We ran HSE06 on VCu8 in I4/mmm (remark: not the ground state) and found that its computed VBM–CBM gap is 0.00 eV.
When a (1 0 0)-oriented surface of orthorhombic Ca$_2$CdBi$_2$ in No. 36 (4.7 Å slab) is calculated with HSE06, the computed VBM–CBM gap is 0.96 eV.
We ran PBEsol+DMFT on Hf2VSi2Ge in Cmmm and found that its computed VBM–CBM gap is 0.00 eV.
We ran r²SCAN+D3(BJ)-ATM+SOC on tetragonal Mg$_2$Rh$_4$AlSi in No. 123 and found that its computed VBM–CBM gap is 0.00 eV.